Crystal  Symmetry  Functional  Result
Cu2MgSiSeS3  Cm, no. 8  r²SCAN  number of 3d electrons per copper atom in filled states 9.8; DOS-weighted average of E − E_VBM over occupied Cu 3d states -1.68 eV; number of 3p electrons per silicon atom in filled states 2.2; number of 4p electrons per selenium atom in filled states 4.9; DOS-weighted average of E − E_VBM over occupied Se 4p states -3.51 eV; number of 3p electrons per sulfur atom in filled states 4.9
Cs2CdZnCl6  Fm-3m, no. 225  r2SCAN+rVV10  number of 5p electrons per cesium atom in filled states 6.0; DOS-weighted average of E − E_VBM over occupied Cs 5p states -5.70 eV; number of 4d electrons per cadmium atom in filled states 10; DOS-weighted average of E − E_VBM over occupied Cd 4d states -6.82 eV; number of 3d electrons per zinc atom in filled states 10; DOS-weighted average of E − E_VBM over occupied Zn 3d states -5.09 eV